orthorhombic Cu5Ge(100) (space group Cmmm, orthorhombic), 3.6 Å thick
functional: DFT (PBEsol)
E_surf: 1.6 J/m^2

monoclinic Ba3Zn4Ge2(010) (space group C2/m, monoclinic), 6.6 Å thick
functional: PET-OMAD-S (machine-learned potential)
E_surf: 0.7 J/m^2

monoclinic MgCd2STe2(010) (space group Cm, monoclinic), 6.6 Å thick
functional: PET-MAD-S 1.6 (machine-learned potential)
E_surf: 0.4 J/m^2

Na2Cu2ZrS4 (space group C2/m), (001) surface, 13.0 Å film
functional: SevenNet-0+D3(BJ) (machine-learned potential)
E_surf: 0.5 J/m^2

cubic Pt(311) (space group Fm-3m, cubic), 9.5 Å thick
functional: SevenNet-l3i5 (machine-learned potential)
E_surf: 1.4 J/m^2
measured: Pt (Fm-3m): mean surface energy = 2.28 J/m² (polycrystal)

SrAu3 (space group R-3m), (11-20) surface, 9.3 Å film
functional: vdW-DF3-opt1
remark: doubtful: it includes the strain energy of another functional's geometry
E_surf: 0.9 J/m^2

tetragonal Sn2HgS3(110) (space group I4/mmm, tetragonal), 11.5 Å thick
functional: DFT-LDA
remark: doubtful: it includes the strain energy of another functional's geometry
E_surf: 0.3 J/m^2

tetragonal CaCu2Zn2(100) (space group I4/mmm, tetragonal), 8.2 Å thick
functional: DFT (PBEsol)
E_surf: 1.0 J/m^2

rhombohedral Ga4BP4Sb(11-20) (space group R3m, rhombohedral), 7.6 Å thick
functional: DFT (PBEsol)
E_surf: 0.5 J/m^2

tetragonal SrNiGeN(100) (space group P4/nmm, tetragonal), 5.6 Å thick
functional: r2SCAN meta-GGA
E_surf: 1.3 J/m^2

tetragonal MnCo3(100) (space group I4/mmm, tetragonal), 5.2 Å thick
functional: r2SCAN meta-GGA
remark: doubtful: it includes the strain energy of another functional's geometry
E_surf: 1.9 J/m^2

monoclinic Zn2ZrF8(001) (space group C2/m, monoclinic), 4.3 Å thick
functional: r2SCAN meta-GGA
E_surf: 0.3 J/m^2

monoclinic Ni2AuCu8(001) (space group C2/m, monoclinic), 5.5 Å thick
functional: EAM (force field)
E_surf: 1.8 J/m^2

KCrS2 (space group P-3m1), (10-10) surface, 12.4 Å film
functional: r2SCAN meta-GGA
E_surf: 0.5 J/m^2

MgAg2Zn (space group Fm-3m), (110) surface, 9.0 Å film
functional: HSE06 hybrid DFT
remark: doubtful: it includes the strain energy of another functional's geometry
E_surf: 0.9 J/m^2

monoclinic InGaAl2O6(001) (space group C2/c, monoclinic), 10.4 Å thick
functional: rev-vdW-DF2
remark: doubtful: it includes the strain energy of another functional's geometry
E_surf: 1.1 J/m^2